Simulation summary

formula  symmetry  method  photon energy at which the direct absorption coefficient reaches 1 μm⁻¹ [eV]  calculated absorption onset relative to the band gap [eV]  photon energy at which the direct absorption coefficient reaches 10 μm⁻¹ [eV]  direct absorption coefficient at 589 nm [per μm]  maximum theoretical PV efficiency for a 0.5-micrometer-thick absorber (direct absorption only) [%]
FeSb2O3Br2  P-1  r2SCAN+U+rVV10 shifted to the HSE06 gap  3.11  0.24  3.80  0.00  3.6
CaTeO₃ (calcium tellurite)  P2₁  r2SCAN shifted to the HSE06 gap  4.70  0.28  4.95  0.00  0.0
Ca₃CoMnO₆  C2/c  r2SCAN+U shifted to the HSE06 gap  3.87  0.34  4.03  0.00  0.3
Rb₃Mn₂Cl₂F₅  I4/mmm  r2SCAN+U shifted to the HSE06 gap  6.43  0.82  7.32  0.00  0.0